Calculated properties

monoclinic Cl₃CsSr in Cm, #8 by DFT (PBEsol) → average Cl-site bond length (2 nearest neighbors) 2.815 Å
monoclinic ClCu₂N in C2, #5 by DFT (PBEsol) → average Cl-site bond length (2 nearest neighbors) 2.245 Å